Calculated properties

dimethylaluminum chloride, Me2AlCl, on Si(111) with a single F atop each top-layer Si, coverage 0.87 per nm², intact; RPA+rSE@PBEsol//r²SCAN+rVV10 (remark: not checked against measurements; an idealized termination; counts from the monomer, though the vapour can be largely dimers; at best metastable, as a reacted form is lower in r2SCAN+rVV10); adsorption energy, defined as E(adsorbate/surface) − E(surface) − E(free adsorbate) -0.47 eV